Calculated properties

Calculations on triclinic C10H6Br2AuI4N2 in P-1, triclinic with MS-PBEl (remark: doubtful: the average over energy may be far from the value at the Fermi level itself, and can even change the other way) yield a near-Fermi-level density of states (DOS, window half-width ≈ 0.4 eV) of 0.113 states/eV per atom.